Simulation summary

| crystal | space group | functional | remark | enthalpy of mixing ΔH_mix from the R3 end members Li2BiNbO6 and Ag2BiNbO6 [meV per atom] |
|---|---|---|---|---|
| rhombohedral LiAgBiNbO6 | No. 146 | r2SCAN | doubtful: it includes the strain energy of another functional's geometry | 6.902 |